Computed values

At the rev-vdW-DF2 level, monoclinic Sn5Se2I6 in C2/m shows a direction-averaged hole mass m_h (harmonic mean) of 0.904 m0.
At the PBEsol level, trigonal MgCd4Zn3S8 in P3m1 (+1.6% uniaxial strain along [0001]) shows a direction-averaged hole mass m_h (harmonic mean) of 0.461 m0, an energy difference ΔE with respect to the unstrained lattice of 1.431 meV/atom and a uniaxial stress (+ tensile, − compressive) of 1.399 GPa.
At the r2SCAN level, hexagonal LiAgC2 in P-6m2 (+3% biaxial strain in the (0001) plane, other dimensions held) shows a direction-averaged hole mass m_h (harmonic mean) of 1.376 m0, an energy difference ΔE with respect to the unstrained lattice of 4.494 meV/atom and an average in-plane stress (tensile positive) of 1.516 GPa.
At the LDA level, monoclinic XeC2O4F2 in C2/m (remark: doubtful) shows a direction-averaged hole mass m_h (harmonic mean) of 4.937 m0.